Simulation summary

bare hexagonal La$_2$O$_3$(0001) surface, C atom (in C5H7O2; bonded to 3 H and C; one of 2 alike) of reacted acetylacetone (enol) (split into C5H7O2 (on La) and H (on O)), adsorbed at a surface density of 0.83 × 10¹⁴ per cm² by HSE06 ΔSCF on r²SCAN+rVV10 geometries (remark: its lab check passed, but had no case like this; other products may be lower; a little less sure, as it converged slowly) -> core-level C 1s binding energy (from the vacuum level of the adsorbate-free surface, calibrated to one measured line) 290.02 eV
Si$_2$W, [3-31] step on the (110) surface, C11b structure, unreconstructed, monolayer step, from the vicinal (5 4 -3) surface with 10.2 Å terraces by RPBE on rescaled PBEsol geometries (remark: the same calculation in r2SCAN+rVV10 missed its lab check) -> step formation energy per period 798 meV, step formation energy per length 100.7 meV/Å
Mo(110)-(2×1) with 0.5 ML of O in threefold hollow sites, C atom (bonded to H and 2 C; one of 3 alike) of intact adsorbed pyridine, adsorbed at a surface density of 0.89 × 10¹⁴ per cm² by r²SCAN ΔSCF on r²SCAN+rVV10 geometries (remark: not checked against measurements) -> core-level C 1s binding-energy shift (relative to C bonded to H and 2 C in gaseous pyridine, a mean over 3 such atoms, after adding the adsorbate-free surface's work function) -1.02 eV, initial-state part of the C 1s shift (relative to C bonded to H and 2 C in gaseous pyridine, a mean over 3 such atoms, after adding the adsorbate-free surface's work function) 1.63 eV, final-state (screening) part of the C 1s shift (relative to C bonded to H and 2 C in gaseous pyridine, a mean over 3 such atoms, after adding the adsorbate-free surface's work function) -2.65 eV
P42/nmc tetragonal Hf$_{0.25}$Zr$_{0.75}$O$_2$ containing 3.12% titanium on the metal sites, fully relaxed Zr$_{24}$Hf$_7$TiO$_{64}$ supercell, one special quasi-random structure by HSE06 on r²SCAN+rVV10 geometries (remark: not checked against measurements) -> calculated band gap (counting any defect levels) 5.21 eV
wurtzite GaN (P63mc), Al on Ga's site next to Li on Ga's site, net spin 1 μB at charge -1 and 0 μB at charge -2 by DD-r²SCAN (remark: such values missed their lab check) -> emission width at 0 K (electron capture at charge -1) 0.48 eV, emission width at 0 K (hole capture at charge -2) 0.36 eV
reaction Ni(CH$_2$CHCH$_2$)$_2$* → Ni(CH$_2$CHCH$_2$)* + CH$_2$CHCH$_2$* on the Al/Ni termination of NiAl(110) precovered by C$_2$H$_5$ at 5.3 per nm², surface cell area 0.94 nm² by harmonic transition-state theory on RPBE//rev-vdW-DF2 (remark: the layer has a lower arrangement that the search missed; the layer rearranges into a higher form than its reference, and a lower one may exist; may be too fast, as any rise to the separated fragments isn't counted) -> log10 of the reaction probability per collision from the gas (300 °C, if the layer doesn't block it) -36.5
orthorhombic N$_2$OSi$_2$ (Cmc2$_1$, no. 36), vanadium at the Si position, charge -2, spin 3/2, about C1 symmetry, nucleus: Si with 1 O at 1.64 Å and 3 N at 1.65 to 1.75 Å, 3.1 Å from the atom with the most spin by PBEsol on HSE06 geometries -> net spin on the atom (in its Voronoi cell) 0.013 electrons
reaction Ru(C6H6)(chd)* → Ru(chd)* + C6H6* on Ru(0001) precovered with 7.5 CO per nm², 1.59 nm² cell, chd: 1,3-cyclohexadiene by harmonic transition-state theory on RPBE//rev-vdW-DF2 (remark: the path may rise further; only an estimate, as no saddle converged; may be too fast, as any rise to the separated fragments isn't counted; the reactant is unbound in this method, so this means little) -> log10 of the forward rate constant in s⁻¹ (200 °C) 1.1, log10 of the forward rate constant in s⁻¹ (300 °C) 3.0, log10 of the forward rate constant in s⁻¹ (400 °C) 4.4
MgF$_2$ (110), reaction Mg(tfac)* + F* + Htfac(g) → Mg(tfac)2* + HF(g) (tfac = trifluoroacetylacetonate) at a top Mg atom (originally bonded to 5 F), 1.58 nm² surface cell by HSE06-D3(BJ)//r²SCAN+rVV10 (remark: not checked against measurements; a state may be metastable) -> reaction energy of the ligand's uptake 0.57 eV
tetragonal Al$_3$Ru$_2$ (I4/mmm, no. 139), Ag$_\text{Al}$, most favorable crystallographically distinct site, rich conditions limited only by the pure elements or spontaneous vacancies, no other intermetallics or compounds included by PBEsol on r²SCAN geometries (remark: not checked against measurements) -> solution energy (Ru-rich, Ag from bulk Ag) 1.33 eV, solution energy (Al-rich, Ag from bulk Ag) 2.44 eV
an extra F atom in amorphous Ta50Si20N30, mean over cells, without zero-point energy by r²SCAN (remark: not checked against measurements; a most stable site has a host atom moved to another place, and a lower one may have been missed; the glass itself settled at a site, which makes this unsure; for H in metallic glasses such barriers are mostly above the measured ones; a learned potential made the glass) -> activation energy of diffusion 2.50 eV
TaN/o-Hf$_{0.5}$Zr$_{0.5}$O$_2$/TaN stack in short circuit ((001)-oriented Pca2_1 film, Ta-terminated (111) electrodes), cation-ordered alloy, 8 cation planes thick, rocksalt TaN coherently strained to the film, sharp interfaces, no domain walls, P with respect to cubic fluorite, nitrogen excess of 1/2 per outermost cation at the upper interface, P toward that interface by r²SCAN+rVV10 (remark: not checked against measurements; an electrode reconstructed; the film became distorted at an interface) -> out-of-plane zero-field polarization of the structure in the film's middle (counted from cubic fluorite) 54.5 μC/cm², electric displacement field in the film's middle 54.2 μC/cm², out-of-plane strain in the film's middle (relative to the bulk at the same in-plane lattice) 0.1 %
sublimation 1/2 Al2(C8H18As)2(Et)4(s) → AlAsC12H28(g) (C8H18As has SMILES CC(C)(C)[As-]C(C)(C)C), hypothetical molecular crystal built by substitution into the In analogue's structure, P2/c, 2 f.u. per primitive cell by PBE0-D4//rev-vdW-DF2 (remark: the same calculation in rev-vdW-DF2 missed its lab check on differences between like compounds) -> static sublimation energy (no vibrations) 175.7 kJ/mol, sublimation enthalpy at 298 K (estimated as the static energy minus 2RT) 170.7 kJ/mol
amorphous oxide of In and Ga in the atomic ratio 1:5, In atom (bonded to 6 O; to 5 O without the defect; 3.61 Å from the defect) at an O vacancy holding one H (charge -1; as H on metal; the missing O was bonded to 3 Ga; nearest metals Ga at 1.6 Å, Ga at 1.8 Å, Ga at 2.5 Å, Ga at 3.4 Å and Ga at 3.6 Å) by HSE06 on r²SCAN geometries (remark: such values missed their lab check, which had only other elements; a learned potential made the glass; metals trap two of the electrons, and in HSE06 such forms are almost never as stable as charge +1) -> quadrupole coupling C_Q of ¹¹⁵In 201 MHz
Ruddlesden-Popper-type Ca$_5$Ti$_4$O$_{13}$, stress-free, space group Cmc21 by GGA-PBEsol (remark: not checked against measurements) -> lowest zone-center optical phonon (44-atom cell, no LO-TO splitting) 42 cm-1, highest zone-center optical phonon (44-atom cell, no LO-TO splitting) 792 cm-1
polar orthorhombic (Pca21) ZrO$_2$ with Ge on 6.25% of the cation sites and Sn on 6.25% of the cation sites, fully relaxed Zr$_{28}$Ge$_2$Sn$_2$O$_{64}$ supercell, one special quasi-random structure by r²SCAN (remark: not checked against measurements; the polar phase is strongly distorted; uncertain, as one strain is very soft) -> Hill bulk modulus 152 GPa, Hill shear modulus 67 GPa
amorphous oxide of Ga and Zn in the atomic ratio 1:1, O atom (bonded to 3 Ga and 1 Zn; 3.72 Å from the defect) at an O vacancy holding two H (charge +2; as one H on metal and a hydroxyl; the missing O was bonded to 2 Ga and 1 Zn; nearest metals Ga at 1.7 Å, Ga at 1.9 Å, Zn at 2.3 Å, Zn at 2.7 Å and Ga at 3.4 Å) by r²SCAN (remark: such values missed their lab check; a learned potential made the glass) -> quadrupole coupling C_Q of ¹⁷O 3.95 MHz, field-gradient asymmetry η 0.41
HfO$_2$(-111) (monoclinic, clean surface), C atom (bonded to 3 H and C) of intact adsorbed Pt(MeCp)Me3, adsorbed at a surface density of 0.76 × 10¹⁴ per cm² by PBEsol ΔSCF on r²SCAN+rVV10 geometries (remark: its lab check passed, but had no case like this) -> core-level C 1s binding energy (from the vacuum level of the adsorbate-free surface, calibrated to one measured line) 290.30 eV
NH$_3$ on Rh(211) with 2.8 preadsorbed CH$_2$CHCH$_2$ per nm², surface cell area 1.07 nm² by optB88-vdW//rev-vdW-DF2 (remark: the same calculation in rev-vdW-DF2 missed its lab check on clean surfaces) -> adsorption energy (negative if bound) -0.89 eV, change in adsorption energy from the clean surface (positive if weaker) 0.31 eV
cubic AsGa (F-43m, no. 216), Cu substituting for Ga at the As core of the full 60° dislocation, Burgers vector 1/2⟨110⟩, line along ⟨110⟩, glide plane (111), core structure: glide set, with a 5/7 ring and a single period, one defect per 16.0 Å of line by HSE06 on r²SCAN geometries (remark: the same calculation in r2SCAN missed its lab check in Si) -> binding energy to the dislocation (positive if they attract, Fermi level at mid-gap, charge 0 at the core and -2 in the bulk) 0.82 eV, binding energy to the dislocation (positive if they attract, charge 0) 1.58 eV, binding energy to the dislocation (positive if they attract, charge -2) 0.42 eV
pristine copper (111) surface, one impact of a neutral 50 eV Ar atom, incidence angle 75° from the surface normal, impact parameters 1.76 and 1.16 Å to two top-layer Cu atoms, slab at 0 K, depth measured from the topmost host atom, positive inward by r²SCAN molecular dynamics (remark: one trajectory, not a mean) -> distance from the projectile to its nearest atom (at 0.8 fs) 4.02 Å, distance from the projectile to its nearest atom (at 5 fs) 3.75 Å, distance from the projectile to its nearest atom (at 9.2 fs) 3.58 Å, distance from the projectile to its nearest atom (at 13.4 fs) 3.52 Å, distance from the projectile to its nearest atom (at 17.6 fs) 3.41 Å, distance from the projectile to its nearest atom (at 21.8 fs) 3.24 Å
the second transition state in the aqueous cleavage of the Ge-Si bond of GeH2(SiH3)-SiH3 (a cluster model of SiGe) by OH⁻, no further explicit waters, etchant at 1 mol/L, direct path with no adduct; at this point: H transfer by B3LYP-D4/C-PCM -> Ge-Si distance (bond to the leaving group) 4.094 Å, magnitude of the imaginary frequency 1467 cm-1
reaction Hf(cyclo[C(CH2)CHCHCHCH])* → Hf* + cyclo[C(CH2)CHCHCHCH]* on Si-terminated HfSi(210) (axes b < c < a) by harmonic transition-state theory on optB88-vdW//rev-vdW-DF2 (remark: the same calculation in rev-vdW-DF2 missed its lab check on barriers) -> log10 of the forward rate constant in s⁻¹ (200 °C) -15.4, log10 of the forward rate constant in s⁻¹ (300 °C) -10.4, log10 of the forward rate constant in s⁻¹ (400 °C) -6.9, log10 of the backward rate constant in s⁻¹ (300 °C, per site at unit coverages) 5.2
hexagonal B$_2$Ti (P6/mmm, no. 191), Mn$_\text{Ti}$, chemical-potential range limited by precipitation of the pure elements or by vacancies forming spontaneously, without other compounds as competing phases by optB86b-vdW on r²SCAN geometries (remark: not checked against measurements; may not be converged with the cell's size) -> solution energy (Ti-rich, Mn from bulk Mn) 3.12 eV, solution energy (B-rich, Mn from bulk Mn) -0.17 eV